SrRuP (space group P4/nmm), -2.4% biaxial strain in the (001) plane, other dimensions held by DFT (r2SCAN) → average nearest-neighbour interatomic distance 2.595 Å, shortest P nearest-neighbour distance 2.309 Å, maximum first-shell P–neighbour separation r_max 2.309 Å
cubic Ba₂CrTeO₆ (space group Fm3̄m, cubic) by DFT (r2SCAN) (remark: doubtful: two programs disagree under PBEsol) → average nearest-neighbour interatomic distance 2.199 Å, mean bond length between the Cr site and its 4 nearest neighbours 2.056 Å
Hg3S2Se (space group Imm2), on the lattice of Cd3S2Se by DFT (r2SCAN) → average nearest-neighbour interatomic distance 2.562 Å, mean bond length between the Hg site and its 4 nearest neighbours 2.583 Å
rhombohedral In₂Ga₂PAs₃ (space group R3m, rhombohedral), (101̄0) plane strained biaxially by +3%, remaining dimensions unchanged by DFT (r2SCAN) → average nearest-neighbour interatomic distance 2.534 Å, shortest In nearest-neighbour distance 2.615 Å, maximum first-shell In–neighbour separation r_max 2.712 Å
Y2AgGa (space group P4/mmm), on the lattice of Y2CuGa by DFT (r2SCAN) → average nearest-neighbour interatomic distance 3.043 Å, mean bond length between the Ag site and its 8 nearest neighbours 3.070 Å
cubic MgYCuZn (space group F4̄3m, cubic), keeping the MgScCuZn lattice by DFT (r2SCAN) → average nearest-neighbour interatomic distance 2.788 Å, mean bond length between the Y site and its 8 nearest neighbours 2.788 Å
MoCo2B2 (space group I4/mmm), on the lattice of NbCo2B2 by DFT (r2SCAN) → average nearest-neighbour interatomic distance 2.077 Å, mean bond length between the Mo site and its 16 nearest neighbours 2.626 Å
rhombohedral Nb₃Ta₂Mo₂ (space group R3̄m, rhombohedral), keeping the Nb₃W₂Mo₂ lattice by DFT (r2SCAN) → average nearest-neighbour interatomic distance 2.720 Å, mean bond length between the Ta site and its 14 nearest neighbours 2.967 Å
trigonal In₃NAs₂ (space group P3m1, trigonal), uniaxial ε_[0001] = +3%, ε⊥ = 0 by DFT-PBEsol → average nearest-neighbour interatomic distance 2.418 Å, shortest As nearest-neighbour distance 2.582 Å, maximum first-shell As–neighbour separation r_max 2.711 Å
2H-SnS2 (space group P-3m1), +1.5% shear strain between [0001] and [11-20] by HSE06+D3 → average nearest-neighbour interatomic distance 2.556 Å, shortest Sn nearest-neighbour distance 2.556 Å, maximum first-shell Sn–neighbour separation r_max 2.559 Å
trigonal V₂Fe (space group P3̄m1, trigonal), keeping the V₂Ru lattice by DFT (r2SCAN) → average nearest-neighbour interatomic distance 2.550 Å, mean bond length between the Fe site and its 8 nearest neighbours 2.578 Å
cubic Co₄Ti₃Fe (space group Im3̄m, cubic), keeping the Co₄Mn₃Fe lattice by DFT (r2SCAN) → average nearest-neighbour interatomic distance 2.460 Å, mean bond length between the Ti site and its 8 nearest neighbours 2.460 Å
tetragonal SrCdO₂ (space group P4/mmm, tetragonal), keeping the SrCaO₂ lattice by hybrid DFT (HSE06) → average nearest-neighbour interatomic distance 2.495 Å, mean bond length between the Cd site and its 6 nearest neighbours 2.497 Å
Mg2V2O7 (space group C2/m), on the lattice of Cd2V2O7 by DFT (r2SCAN) → average nearest-neighbour interatomic distance 1.807 Å, mean bond length between the Mg site and its 6 nearest neighbours 2.277 Å
tetragonal Rb₂CdF₂Br₂ (space group I4/mmm, tetragonal), keeping the Rb₂CdF₂Cl₂ lattice by DFT (r2SCAN) → average nearest-neighbour interatomic distance 2.590 Å, mean distance between the Br site and its first-shell neighbors 2.663 Å
Ga4AlP3As2 (space group R3m), +3% biaxial strain in the (10-10) plane, other dimensions held by DFT (r2SCAN) → average nearest-neighbour interatomic distance 2.421 Å, shortest Ga nearest-neighbour distance 2.410 Å, maximum first-shell Ga–neighbour separation r_max 2.517 Å
rhombohedral Lu₂Ru₃Pt (space group R3̄m, rhombohedral), keeping the La₂Ru₃Pt lattice by DFT-PBEsol → average nearest-neighbour interatomic distance 2.821 Å, mean bond length between the Lu site and its 16 nearest neighbours 3.203 Å
RbLi2Bi (space group R3m), on the lattice of RbLi2Sb by DFT-PBEsol → average nearest-neighbour interatomic distance 2.910 Å, mean bond length between the Bi site and its 6 nearest neighbours 2.799 Å
trigonal CaBe₂P₂ (space group P3̄m1, trigonal), keeping the SrBe₂P₂ lattice by DFT (r2SCAN) → average nearest-neighbour interatomic distance 2.428 Å, mean bond length between the Ca site and its 6 nearest neighbours 2.972 Å
trigonal Ge₃S₃SeTe₂ (space group P31m, trigonal), keeping the Hf₃S₃SeTe₂ lattice by r2SCAN+D3(BJ) → average nearest-neighbour interatomic distance 2.541 Å, mean bond length between the Ge site and its 6 nearest neighbours 2.628 Å
orthorhombic AlGaO₂Cl₂ (space group Pmm2, orthorhombic), keeping the AlInO₂Cl₂ lattice by HSE06+D3 → average nearest-neighbour interatomic distance 2.092 Å, mean bond length between the Ga site and its 6 nearest neighbours 2.135 Å
Cs2SrGe2Se2S2 (space group C2/m), on the lattice of Cs2SrSn2Se2S2 by DFT (r2SCAN) → average nearest-neighbour interatomic distance 2.798 Å, mean bond length between the Ge site and its 3 nearest neighbours 2.549 Å
rhombohedral Mo₂SSe₂Te (space group R3m, rhombohedral), (0001) plane strained biaxially by +2.4%, remaining dimensions unchanged by r2SCAN+D3(BJ) → average nearest-neighbour interatomic distance 2.542 Å, shortest S nearest-neighbour distance 2.454 Å, maximum first-shell S–neighbour separation r_max 2.454 Å
GaN, (112̄0) plane strained biaxially by +3%, remaining dimensions unchanged by DFT (r2SCAN) → average nearest-neighbour interatomic distance 1.976 Å, shortest Ga nearest-neighbour distance 1.976 Å, maximum first-shell Ga–neighbour separation r_max 2.003 Å
monoclinic AlGa₂AsO₇ (space group Cm, monoclinic), keeping the AlGa₂PO₇ lattice by DFT (r2SCAN) → average nearest-neighbour interatomic distance 1.745 Å, mean bond length between the As site and its 4 nearest neighbours 1.660 Å
trigonal In₃BN₃P (space group P3m1, trigonal), (112̄0) plane strained biaxially by +2%, remaining dimensions unchanged by DFT (r2SCAN) → average nearest-neighbour interatomic distance 2.013 Å, shortest In nearest-neighbour distance 2.168 Å, maximum first-shell In–neighbour separation r_max 2.181 Å
Hg4SiGe3Te4 (space group P3m1), -2.25% biaxial strain in the (0001) plane, other dimensions held by DFT (r2SCAN) → average nearest-neighbour interatomic distance 2.801 Å, shortest Te nearest-neighbour distance 2.713 Å, maximum first-shell Te–neighbour separation r_max 2.848 Å
trigonal HfW₃C₂As₂ (space group P3m1, trigonal), keeping the HfTa₃C₂As₂ lattice by DFT (r2SCAN) → average nearest-neighbour interatomic distance 2.317 Å, mean bond length between the W site and its 3 nearest neighbours 2.184 Å
tetragonal NiZn₃ (space group I4/mmm, tetragonal), keeping the NiAu₃ lattice by DFT (r2SCAN) → average nearest-neighbour interatomic distance 2.808 Å, mean bond length between the Zn site and its 12 nearest neighbours 2.816 Å
hexagonal AgCu (space group P6₃/mmc, hexagonal), keeping the SnCu lattice by DFT (r2SCAN) → average nearest-neighbour interatomic distance 2.602 Å, mean bond length between the Ag site and its 6 nearest neighbours 2.698 Å
LiNi7 (space group Fm-3m), on the lattice of PtNi7 by DFT (r2SCAN) → average nearest-neighbour interatomic distance 2.517 Å, mean bond length between the Li site and its 12 nearest neighbours 2.517 Å
tetragonal TiNb₂Cr (space group P4/mmm, tetragonal), keeping the TiV₂Cr lattice by DFT (r2SCAN) → average nearest-neighbour interatomic distance 2.580 Å, mean bond length between the Nb site and its 13 nearest neighbours 2.740 Å